When an O atom (in Cl2HOV; bonded to H and V; accepting an H bond from O) of the adsorbed product of the step O-VCl3* + H2O + H2O → O-VCl2(OH)* + HCl + H2O (earlier: VCl4 binds at O-H and loses Cl as HCl) on hydroxylated α-cristobalite SiO2(101) (single silanols, 4.9 OH/nm²) (0.61 nm⁻² coverage) is calculated with HSE06 ΔSCF on r2SCAN+rVV10 geometries (remark: its lab check passed, but had no case like this; the product may have lower forms), the binding energy E_b of the oxygen 1s level with respect to the vacuum level of the surface without adsorbates (calibrated to one measured line) is 537.93 eV and the O 1s binding energy shift relative to the substrate peak is -0.02 eV.